Simulation summary

[LAK on r²SCAN geometries] amorphous Ga2O3 (a-Ga2O3), O atom (bonded to 3 Ga; 3.60 Å from the defect) at interstitial H (charge +1; as a hydroxyl; nearest metals Ga at 2.5 Å, Ga at 2.6 Å, Ga at 2.9 Å, Ga at 3.0 Å and Ga at 3.3 Å) (remark: such values missed their lab check; a learned potential made the glass): NQCC C_Q for ¹⁷O = 4.53 MHz
[DFT-r2SCAN] monolayer GeS in the SnS structure, at +4% strain along the armchair axis with the other axis held, relaxed from a polar start (remark: not checked against measurements): absolute VBM position (referenced to the vacuum above) = -5.424 eV, conduction band edge E_c relative to the vacuum level on the upper side = -3.292 eV
[RPBE] Al in place of Ni at the NiAl(110) / 3C-SiC(111) (Si-terminated) coincidence interface, one antisite atom per 1.16 nm², matched at 10:14 surface cells, rotated by 10.9°, SiC strained by 1.4% and -0.6% (remark: the same calculation in r2SCAN missed its lab check; an idealized interface, with no sites tried inside the SiC; a lower, rearranged form isn't counted; a lower, rearranged form on a fracture surface isn't counted; includes a transfer of charge that parted faces wouldn't have): per-antisite change in the ideal work of separation (Rice–Wang), SiC fracture surface, negative if embrittling = -0.51 eV
[DLPNO-CCSD(T)/CBS//B3LYP-D4 plus ωB97M-V/SMD solvation] F⁻-induced Si–N bond scission in Si(NHSiH3)2F-NHSiH3 (a cluster representing silicon nitride) in water, 3 further explicit waters, etchant at 1 mol/L, associative path (remark: this method missed its lab check; the change with temperature is unreliable; ωB97M-V's Si-N barriers are far below those from measured etch rates): log10 of the Eyring rate constant per bond (s⁻¹) at 80 °C and 1 M etchant = -2.1
[rev-vdW-DF2] MoO on the Mo/Si-terminated (110) surface of tetragonal MoSi2: shortest interfacial Mo–Si bond, adsorbate Mo to surface Si = 2.34 Å, shortest Mo-Mo bond length at the adsorbate/surface interface = 2.86 Å, shortest interfacial O–Mo bond, adsorbate O to surface Mo = 2.06 Å, internal Mo-O bond length of the adsorbate = 1.82 Å
[transition-state theory on PBE0-D3(BJ)] the gas-phase reaction W(NtBu)2(NMe2)2 + H2 → W(NtBu)2H(NMe2) + HNMe2 (remark: not checked against measurements): log10 k_eff (s⁻¹) per molecule at 100 Pa co-reactant pressure and 200 °C = -9.6, log10 k_eff (s⁻¹) per molecule at 100 Pa co-reactant pressure and 300 °C = -7.3, log10 k_eff (s⁻¹) per molecule at 100 Pa co-reactant pressure and 400 °C = -5.7
[rev-vdW-DF2] MoO(OH)I2 on Mo(321) (remark: a bond is so stretched that an adsorbate may be little more than its pieces; some starts fell apart, so it may be short-lived): q_Bader(ads) = -1.69 e, adsorbate-induced work function change, one adsorbate per 1.11 nm² = -0.03 eV, highest-frequency harmonic mode of the adsorbate = 3490 cm⁻¹
[r²SCAN+rVV10] Si dangling bond back-bonded to three C atoms near the interface of SiO2 on the polar (0001) and (000-1) faces of 4H-SiC, 0.8 Å into the 4H-SiC from interface 1, the Si face, (0001), of 4H-SiC against SiO2, total charge 0, reaction: Si-Cl + H2O → Si-OH + HCl (remark: one path at one site in one model; an end point may not be fully relaxed; the path dips below its end; not checked against measurements): reverse energy barrier = 1.77 eV, energy difference between final and initial states, E_f − E_i = -0.28 eV
[RPBE//rev-vdW-DF2] decomposition of adsorbed CCHC(C)CH(C)O to adsorbed CCHC(C)CHO and adsorbed atomic carbon on the Ru(10-11) surface: barrier height from the adsorbed reactant to the transition state = 0.44 eV
[HSE06 on r²SCAN geometries] a-In-Ga-O (cation ratio In:Ga = 1:1), O atom (bonded to 2 In and 1 Ga; 2.85 Å from the defect) at an O vacancy holding one H (charge -1; as H on metal; the missing O was bonded to 1 In and 2 Ga; nearest metals Ga at 1.9 Å, Ga at 2.0 Å, In at 2.2 Å, In at 3.1 Å and Ga at 3.2 Å) (remark: such values missed their lab check; a learned potential made the glass; it may ionize in a larger cell; metals trap two of the electrons, and in HSE06 such forms are almost never as stable as charge +1): NQCC C_Q for ¹⁷O = 5.15 MHz
[RPBE//rev-vdW-DF2] Al(CH3)Cl2(ads) → Al(CH3)Cl(ads) + Cl(ads) on Al-terminated Al3Ti(110) (remark: this method puts whole depositions too far uphill): reaction energy for separately adsorbed reactants and products = 0.14 eV
[DFT-r2SCAN] oxygen at the coincidence-lattice interface of molybdenum (110) with the tantalum-terminated (0001) face of WC-type TaN, one solute atom per 1.05 nm², matched at 15:14 surface cells, rotated by 0.4°, TaN strained by 1.4% and -0.7% (remark: this method missed its lab check; an idealized interface, with no sites tried inside the TaN; the host has moments that may be an artifact): Rice-Wang change in work of separation per solute atom, solute on the TaN fracture surface (negative if embrittling) = -2.90 eV, change in interfacial work of separation ΔW_sep per area, solute on the TaN side after fracture = -0.44 J m⁻²